With r²SCAN+U, we obtain for Ag3Cr(PO4)2 (C2/m, no. 12) a valence-band separation Ev1 − Ev2 within the VBM spin channel of 0.01 eV.
With r2SCAN meta-GGA, we obtain for double perovskite Sr2YRuO6 a valence-band separation Ev1 − Ev2 within the VBM spin channel of 0.15 eV.